crystal & symmetry & system & method & remark & result \\
\hline
rutile GeO2 & P42/mnm & interstitial Na & DFT-HSE06 & a lower state may be missing; this method missed its lab check & highest stable charge state 1 e; lowest stable defect charge state 0.00 e \\
isolated system of one neutral zinc atom and one neutral indium atom & - & lowest electronic state found, relative to the separate atoms & scalar-relativistic ωB97M-V & not checked against measurements & E$_{int}$ at R = 2.2 Å 0.872 eV; E$_{int}$ at R = 2.4 Å 0.194 eV; E$_{int}$ at R = 2.6 Å -0.091 eV \\
a single Cu adatom on Cu(100) with W in a quarter of its top layer & - & - & DFT-PBEsol & not checked against measurements; the added element's arrangement is assumed & hopping diffusion barrier E$_{hop}$ along the lowest-barrier direction 0.528 eV \\
low-density a-InGaZnO$_{4}$ (ρ = 4.75 g/cm³) & - & In atom (bonded to 5 O at 2.07 to 2.23 Å), defect-free, quenched sample 5 & DFT-r2SCAN & such values missed their lab check, which had only other elements; a learned potential made the glass & ¹¹⁵In C_Q 412 MHz; EFG tensor asymmetry 0.75 \\
an intermediate of the gas-phase ligand exchange RhF6 + AlCl3 → RhClF5 + AlCl2F & - & quartet, whose only reacting bonds are the old Rh-F and the new Al-F & r²SCAN-D4//ωB97X-D3(BJ) & not checked against measurements & relative enthalpy at 298 K (vs. separated reactants) -80.7 kJ/mol \\
O vacancy with 2 neighboring O replaced by 2 N, near the a-HfO$_{2}$/a-In$_{2}$O$_{3}$ interface & - & 0.0 Å into the amorphous HfO2 from interface 1 & DFT-HSE06 & one site in one model; the defect moves or rebonds away from this site; this method missed its lab check & one third of the trace of the 14N hyperfine tensor A, atom with the most spin, charge state +3 19.9 MHz \\
reaction CoCp(CO)2* → Co(cyclo[CCHCHCHCH])(CO)2* + H* on Si-terminated CoSi2(111) precovered with 16.1 Si per nm² & - & 1.49 nm² cell & r²SCAN+rVV10//rev-vdW-DF2 & the same calculation in rev-vdW-DF2 missed its lab check on clean surfaces' barriers; the barrier may be too high, as the path starts above the reactants' lowest state; the barrier may be too low, as DFT didn't follow the whole path; it binds differently on the clean surface & transition-state energy relative to that on the clean surface, both referenced to the gas phase 0.91 eV \\
the gas-phase reaction InCl3(NMe3) → InCl3 + NMe3 & - & - & a collision-limit estimate on CCSD(T)//PBE0-D3(BJ) & not checked against measurements & log₁₀ of the upper-bound high-pressure-limit rate coefficient in s⁻¹ at 200 °C 1.4; log₁₀ of the upper-bound high-pressure-limit rate coefficient in s⁻¹ at 300 °C 4.4; log₁₀ of the upper-bound high-pressure-limit rate coefficient in s⁻¹ at 400 °C 6.5 \\
cation-anion co-doped bulk Al$_{0.67}$Sc$_{0.33}$N in the graphite-like hexagonal phase (sheets held planar, Ti replacing 4.17% of cations and C replacing 4.17% of anions) & - & stress-free, one quasi-random Al30Sc16Ti2C2N46 cell & DFT-PBEsol & the same calculation in HSE06 missed its lab check & calculated bandgap energy (counting any defect levels) 1.05 eV \\
anosovite-type tritantalum pentanitride & - & nickel-on-tantalum substitution (NiTa), on the 8f site with 6 N neighbours at a mean 2.09 Å & DFT-r2SCAN & - & number of unpaired electrons per defect of charge -1 0.0; number of unpaired electrons per defect of charge -2 1; number of unpaired electrons per defect of charge -3 2; local magnetic moment on the Ni atom in charge state -2, within its PAW sphere 0.84 μ_B; local magnetic moment on the Ni atom in charge state -3, within its PAW sphere 1.49 μ_B \\
vitreous Si$_{4}$O$_{5}$N$_{2}$ & - & one CH4 molecule, at one cell's lowest site, centred 2.63 Å from the nearest atom of the undisturbed glass, closest contact H to O 2.17 Å, at rest & r²SCAN+rVV10 & a learned potential made the glass & 13th highest harmonic frequency of the guest (host atoms fixed) 190 cm⁻¹; 14th highest harmonic frequency of the guest (host atoms fixed) 140 cm⁻¹ \\
beta-trisilicon tetranitride & P6$_{3}$/m & complex formed by a missing nitrogen atom and silicon on the nitrogen site (VN–SiN), on the N site with 3 Si neighbours at a mean 1.73 Å and the N site with 3 Si neighbours at a mean 1.74 Å, net spin 0 μB at charge +2 and 1 μB at charge +1, in a metastable form at charge +1 & DFT-r2SCAN & such values missed their lab check & relaxation energy in charge state +2, from the equilibrium geometry of charge state +1 0.92 eV; HR factor, q = +2, starting at the q = +1 geometry 21; ħω_eff, charge state q = +2, along the +2/+1 configuration coordinate 37 meV; relaxation energy in charge state +1, from the equilibrium geometry of charge state +2 0.93 eV; HR factor, q = +1, starting at the q = +2 geometry 20; ħω_eff, charge state q = +1, along the +2/+1 configuration coordinate 38 meV \\
a-InGaZnO (In:Ga:Zn = 2:1:1) & - & In atom (with a share of the trapped electrons; neighbours O at 2.12, 2.18, 2.20 and 2.33 Å; nearest metal In at 2.98 Å; 1.92 Å from the defect) at an O vacancy (charge 0; the missing O was bonded to 4 In; nearest metals In at 1.7 Å, In at 1.9 Å, In at 2.4 Å, In at 2.7 Å and In at 3.6 Å) & LAK on r²SCAN geometries & such values missed their lab check, which had only other elements; a learned potential made the glass; the sign means little, as η is near 1 & ¹¹⁵In C_Q 124 MHz; EFG tensor asymmetry 0.90 \\
gallium mononitride & - & palladium-on-gallium substitution (PdGa), net spin 3 μB at charge 0 and 2 μB at charge -1 & HISS & from an extrapolated curve; such barriers missed their lab check, and real ones can be far lower & classical barrier for electron capture at charge state 0 (configuration-coordinate diagram) 0.84 eV \\
platinum monosilicide & Pnma & isolated [010] nanowire with a diameter of 1.03 nm, made, 20 atoms per repeat, as Pt10Si10 & DFT-r2SCAN & - & bond deficit of the ideal cut normalised to the bulk bond count (r$_{cut}$ = 2.9 Å) 24 %; ratio of undercoordinated to total atoms N$_{uc}$/N$_{tot}$ for the ideal bulk truncation 65 % \\
gas-phase dissociative ionization e⁻ + Fe(C2Me2)(CO)3 → Fe(C2Me2)(CO)2 + CO⁺ + 2 e⁻ & - & C2Me2: 2-butyne & B2GP-PLYP-D3(BJ)//ωB97X-D3(BJ) & not checked against measurements; the double hybrid and the other functionals disagree; spin-contaminated & minimum energy thermochemically required for the reaction at 0 K 16.93 eV \\